Calculated properties

Cu2ScGaO4 (P-3m1, No. 164)
functional: GW (G₀W₀@r²SCAN)
calculated band gap: 2.55 eV

RbEuTiO4 (P4/nmm)
functional: HSE06 hybrid DFT
calculated band gap: 2.82 eV

CoF3 (P3_121, No. 152)
functional: HSE06 hybrid DFT
calculated band gap: 4.28 eV

Cu2HgGeTe2Se2 (C2, No. 5)
functional: GW (G₀W₀@HSE06)
calculated band gap: 0.54 eV

Ca2NbO4 (Pbam)
functional: HSE06 hybrid DFT
calculated band gap: 1.87 eV

Sr3Lu4O9 (R32, No. 155)
functional: GW (G₀W₀@r²SCAN)
calculated band gap: 5.34 eV

Cu2CdGeTe3S (Cm)
functional: GW (G₀W₀@HSE06)
calculated band gap: 1.02 eV

Li2NiAlO4 (P2/m, No. 10)
functional: HSE06 hybrid DFT
calculated band gap: 2.40 eV